First-principles data

1. NaAlSi [P4/nmm]: r2SCAN + SOC (remark: The undoped crystal's own electrons and holes change the coefficient by 10 μV/K or more up to 10²¹ per cm³ at 300 K, up to 10²¹ at 600 K and up to 10²¹ at 900 K, and the second set's often at heavier doping and lower temperature too. Those values hang on the overlap, and on giving electrons and holes the same relaxation time. r2SCAN can close a real gap. HSE06 gives these bands no gap) thermopower S (undoped, a direction, 300 K) 41 uV/K, thermopower S (undoped, a direction, 600 K) 54 uV/K, thermopower S (undoped, a direction, 900 K) 55 uV/K, intrinsic Seebeck coefficient along the c axis at room temperature 49 uV/K, intrinsic Seebeck coefficient along the c axis at 600 K 68 uV/K, intrinsic Seebeck coefficient along the c axis at 900 K 33 uV/K
2. Ag₂HgS₄Sn [I-42m]: HSE06 + SOC 600 K thermoelectric power (TEP) without doping -552 uV/K, 900 K thermoelectric power (TEP) without doping -359 uV/K